Within DFT (r2SCAN), an O vacancy near the interface of orthorhombic HfO2(100) on amorphous SiO2 (4.5 Å into the orthorhombic HfO2 from interface 1, at a site bonded to 3 Hf) (remark: one site in one model; a metastable level in HSE06; the same calculation in HSE06 missed its lab check) is found to have a (0/-1) charge transition level above the VBM of orthorhombic HfO₂ of 4.62 eV and a (-1/-2) charge transition level above the VBM of orthorhombic HfO₂ of 4.39 eV. gaseous ZnMe2(NHMe2) (name: (dimethylamine)dimethylzinc) was studied in binary-encounter-Bethe (BEB) theory on G0W0 levels//ωB97X-D3(BJ) (remark: not checked against measurements), where its total ionization cross section at an incident electron energy of 10 eV equals 0.314 Å², its total ionization cross section at an incident electron energy of 12 eV equals 0.930 Å², its total ionization cross section at an incident electron energy of 15 eV equals 2.69 Å², its total ionization cross section at an incident electron energy of 20 eV equals 6.53 Å², its total ionization cross section at an incident electron energy of 30 eV equals 12.3 Å² and its total ionization cross section at an incident electron energy of 50 eV equals 17.2 Å². Interstitial Fe in rhombohedral LaAlO3 (space group R-3c) was studied in hybrid DFT (HSE06) (remark: a lower state may be missing; this method missed its lab check on levels), where its zero-phonon line (ZPL) for hole capture at q = +1 equals 2.99 eV, its Franck–Condon shift for hole capture at charge +1 equals 0.96 eV, its average phonon energy for hole capture in charge state +1 equals 65 meV, its lower bound on the Huang–Rhys factor S for hole capture in charge state +1 equals 14.8, its classical barrier for nonradiative hole capture in charge state +1 equals 1.08 eV and its PL peak position for radiative hole capture by the +1 charge state equals 2.04 eV. 4H-SiC:Mg (P63mc, [Mg] = 3.0×10²¹ cm⁻³, 6.25% of Si sites) (periodic array of neutral dopants, site beside 4 C (quasi-cubic), at the undoped r2SCAN lattice, a competing form, moved to the site beside 4 C (hexagonal), site symmetry 3m) was studied in DFT (r2SCAN) (remark: not checked against measurements), where its energy relative to the preferred configuration with 3m site symmetry equals 0.08 eV, its mean NN distance d_NN of Mg equals 2.080 Å, its length of the shortest bond to magnesium equals 2.063 Å, its longest bond distance from Mg to its first coordination shell equals 2.086 Å, its Mg offset from the regular lattice position equals 0.02 Å and its total magnetic moment per dopant equals 1.99 μB. Within PW6B95-D3(BJ)//ωB97X-D3(BJ), the product complex of the gas-phase abstraction Cu(iPr-amd) + O → Cu(CH3CH(CH3)NC(CH3)NC(CH3)CH3) + OH (triplet; iPr-amd: N,N'-diisopropylacetamidinate) (remark: not checked against measurements) is found to have a H − H(separated reactants) at 298 K of -359.2 kJ mol⁻¹. An In atom (neighbours O at 2.05, 2.14, 2.15 and 2.22 Å; nearest metal Zn at 2.91 Å; 2.17 Å from the defect) with the most spin in its sphere at an O vacancy with one H 3.1 Å away (charge 0; as H on metal; the missing O was bonded to 3 In and 1 Zn; the metals nearest to the vacant site are In at 1.8 Å, In at 2.2 Å, In at 2.2 Å, In at 3.4 Å and In at 3.5 Å) in amorphous In-Zn-O with In:Zn = 2:1 was studied in LAK on r²SCAN geometries (remark: not checked against measurements; a learned potential made the glass; the structure isn't a minimum in HSE06; the isotropic part lacks core polarization; this form is never the stable one in HSE06), where its a_iso(¹¹⁵In) equals 935 MHz, its ¹¹⁵In hyperfine interaction along the principal axis of weakest coupling equals 856 MHz, its middle eigenvalue of the In-115 hyperfine matrix (ordered by magnitude) equals 857 MHz and its strongest principal hyperfine coupling to the indium-115 nucleus equals 1092 MHz. the reaction Ni(iPr-dad)2* → Ni(iPr-dad)* + iPr-dad* on Ni/Si-terminated NiSi(111) precovered with 3.9 I per nm² (1.54 nm² cell, iPr-dad: 1,4-diisopropyl-1,4-diazabutadiene) was studied in harmonic transition-state theory on rev-vdW-DF2 (remark: this method missed its lab check on clean surfaces' barriers; a lower path may have been missed; any barrier to entering the layer is left out; may be too fast, as any rise to the separated fragments isn't counted), where its log10 γ (reaction probability per gas-phase collision with the surface, no blocking by the layer, 300 °C) equals -4.5. Substitutional O on the N site next to substitutional Ti on the Al site in w-AlN (charge -1, spin 3/2, about C1 symmetry, nucleus: O with 3 Al at 1.80 to 1.91 Å and 1 Ti at 2.16 Å, part of the defect, 2.16 Å from the atom with the most spin) was studied in hybrid DFT (HSE06), where its ¹⁷O A_iso equals -21.3 MHz, its ¹⁷O anisotropic hfi parameter (A∥ − a)/2 equals 2.11 MHz, its ¹⁷O quadrupole coupling constant equals 1.69 MHz, its asymmetry parameter of the electric-field-gradient (EFG) tensor equals 0.38, its Voronoi spin population of the atom equals 0.128 electrons and its s-orbital spin population in the atom's PAW sphere equals 0.007 electrons. Within LAK on r²SCAN geometries, a Zn atom (bonded to 3 O; to 4 O without the defect; 2.54 Å from the defect) at an O vacancy holding one H (charge +1; as H on metal; the missing O was bonded to 1 Ga and 3 Zn; nearest metals Ga at 1.8 Å, Zn at 2.1 Å, Zn at 2.4 Å, Zn at 2.5 Å and In at 3.2 Å) in amorphous In-Ga-Zn oxide (In:Ga:Zn = 3:2:1) (remark: such values missed their lab check; a learned potential made the glass) is found to have an electric quadrupole interaction constant C_Q(⁶⁷Zn) of 58.8 MHz. Within LAK on r²SCAN geometries, an In atom (with a share of the trapped electrons; neighbours O at 2.13, 2.13 and 2.18 Å; nearest metal Ga at 2.65 Å; 3.42 Å from the defect) at interstitial H (charge -1; as a hydroxyl; nearest metals Zn at 2.5 Å, Zn at 2.7 Å, Zn at 2.8 Å, Zn at 2.8 Å and Ga at 3.0 Å) in amorphous multicomponent oxide with In, Ga and Zn cations in a mole ratio of 1:1:4 (remark: such values missed their lab check, which had only other elements; a learned potential made the glass; metals trap two of the electrons, and in HSE06 such forms are almost never as stable as charge +1) is found to have a nuclear quadrupole interaction constant C_Q(¹¹⁵In) of -317 MHz and an EFG tensor asymmetry of 0.07. Substitutional N on the O site next to substitutional Si on the Y site in cubic Y₂O₃ (space group No. 206) (C1 geometry, q = +2) was studied in HSE06 at r²SCAN's lattice, where its average Si–O bond length over 3 bonds to the defect Si equals 1.676 Å and its bond length r(N–O) in the defect centre equals 1.559 Å. Within DFT (r2SCAN), Mn on Zn's site in zinc-blende ZnSe (space group F-43m) is found to have a QTAIM charge of the Mn atom with the defect in the 0 charge state of 1.13 e. Within r²SCAN on r²SCAN+rVV10 geometries, a C atom (bonded to 3 H and C; 1.6 Å above the adsorbate-free surface's top heavy atom) of intact adsorbed Hf(NEt2)4 on hydroxylated (1̄11) face of monoclinic-phase HfO₂ bearing 2.3 terminal and 2.3 bridging OH groups per square nanometer (adsorption density 0.57 nm⁻²) (remark: at best metastable, as a reacted form is lower) is found to have a Bader atomic charge q(C) in the electronic ground state of 0.07 e, a final-state partial charge on C from Bader analysis, including the charge of the core hole of -1.10 e and a ΔN_Bader of the adsorbate (core-hole state minus ground state, overestimates charge transfer) of 0.10. the homogeneous gas-phase protolytic reaction between GeCl₂(OCH₃)₂ and CH₃OH producing GeCl(OCH₃)₃ and HCl was studied in transition-state theory with Eckart tunneling on PBE0-D3(BJ)//ωB97X-D3(BJ) (remark: the same calculation in ωB97M-V missed its lab check on rates), where its log10 rate constant (cm3 molecule-1 s-1, 100 °C, high-P limit) equals -22.5, its log10 rate constant (cm3 molecule-1 s-1, 200 °C, high-P limit) equals -20.8, its log10 rate constant (cm3 molecule-1 s-1, 300 °C, high-P limit) equals -19.7 and its log10 rate constant (cm3 molecule-1 s-1, 400 °C, high-P limit) equals -18.9. Within rev-vdW-DF2, an ordered monolayer of the amine C8H19N (R-NH2 → RNH2*, R = octyl) on pristine (010) surface of β-Ga₂O₃ (surface density 2.91 molecules per nm², 2 in each cell) (remark: includes a rearrangement of the surface) is found to have a number of gauche defects in the tails of 0 per cell, an average number of bonds to the surface of 1 per molecule and a mean d(N_mol–Ga_surf) of 2.03 Å. Within rev-vdW-DF2, Ni(CH₂CHCH₂)₂ on the Ni-terminated (100) surface of δ-Ni₂Si (axes b < a < c) bearing 13.4 Si atoms per nm² (simulation cell of 1.05 nm² in the surface plane) (remark: the surface itself rearranges) is found to have a Bader charge on the adsorbate (net) of -1.32 e, a work function shift upon adsorption of -1.07 eV and a highest harmonic vibrational frequency of the adsorbate of 3116 cm^-1.